Simulation summary

| formula | system | functional | theoretical bandgap [eV] |
|---|---|---|---|
| TiTe2 | sheet, two layers, parallel, Te over Ti | PBE+D3(BJ) | 0.00 |